At the r²SCAN level, Sc2AlB6 (Pbam) shows a bulk elastic modulus of 197 GPa. According to r²SCAN, the (101) face of kesterite copper zinc germanium sulfide (I-4) has a γ_surf of 0.54 J/m². At the r2SCAN+rVV10 level, tetragonal Y5Se4S (I4/mmm) shows a formation energy of -2.08 eV/atom. At the HSE level, rhombohedral ZnGa4As4S (R3m) shows a computed VBM–CBM gap of 1.43 eV. According to r²SCAN, orthorhombic YCuS2 (Pnma) has a shear modulus of 32 GPa and an elastic modulus (E) of 84 GPa. At the r2SCAN+rVV10 level, pilsenite (Bi4Te3) (R-3m) shows a direction-averaged CLTE at 300 K (full QHA with r2SCAN) of 15.5 ×10⁻⁶ K⁻¹ and an absolute ratio of negative- to positive-Grüneisen mode contributions to thermal expansion at 300 K, calculated with vdW-corrected r²SCAN of 0.00 %. At the r2SCAN's bands fitted to HSE06's (with spin-orbit coupling) level, tetragonal ZnBeTe2 (P-4m2) shows an E_CBM − E_VBM of the bands used (HSE06+SOC) of 2.15 eV. According to HSE06, intrinsic part, bands filled at 300 K, CdI2-type titanium ditelluride has a spin Hall conductivity (HSE06) of -100 ħ/e S/cm and a σ_SH (HSE06, spin ∥ spin current) of 25 ħ/e S/cm. According to r2SCAN+rVV10, tetragonal Mg2CdO3 (I4/mmm) has a bulk elastic modulus of 160 GPa. At the r2SCAN+D4 level, the (0001) face of rhombohedral arsenic triselenide (R-3m) shows a γ_surf of 0.14 J/m². According to r2SCAN+rVV10, berndtite (tin disulfide) (P-3m1) has a LTC in the direction of easiest heat flow at 300 K from the phonon Boltzmann equation at the r2SCAN level of 16.14 W/(m·K). At the r2SCAN+rVV10 level, the (211) face of cubic In3GaP4 (P-43m) shows a γ_surf of 0.62 J/m². At the r²SCAN level, orthorhombic AgInSeS (I2_12_12_1) shows a magnetization M of 0.00 μ_B/atom. According to a calculation of effective masses (r2SCAN on HSE06's structure, without spin-orbit coupling), α-tin tungstate has a m*_DOS,e of 5.02 m₀, a valence-band DOS effective mass of 7.31 m₀, a ⟨m_h*⟩ of 3.14 m₀, a minimum energy separation to the next conduction band for states near the CBM of 0.00 eV, a minimum directional electron effective mass of 1.03 m₀ and a heaviest principal electron mass of 17.14 m₀. According to HSE, Mg4Ta2O9 (P21/c) has a computed VBM–CBM gap of 5.72 eV. At the r²SCAN level, hexagonal YZnGe (P6_3/mmc) shows a square root of the Fermi-surface average of v_F² of 5.51 10⁵ m/s, an intraband plasma frequency for a-axis polarisation of 2.95 eV, a plasma frequency along the b axis of 2.95 eV and a c-axis plasma energy ħω_p of 1.81 eV.